AgPt<sub>2</sub> [Cmmm, no. 65] | EAM (force field) | total energy with respect to the I4/mmm-ordered phase: 58.88 meV/atom
Au<sub>2</sub>Cu [Cmmm, no. 65] | rMS-RPBEl (remark: doubtful: it includes the strain energy of another functional's geometry) | total energy with respect to the I4/mmm-ordered phase: 10.82 meV/atom
BiSb<sub>3</sub>Y<sub>4</sub> [Cmmm, no. 65] | LDA (remark: doubtful: it includes the strain energy of another functional's geometry) | total energy with respect to the I4/mmm-ordered phase: -1.141 meV/atom
Ca4BiTe2Br [Cccm] | r2SCANh (remark: doubtful: it includes the strain energy of another functional's geometry) | total energy with respect to the I4/mmm-ordered phase: 18.89 meV/atom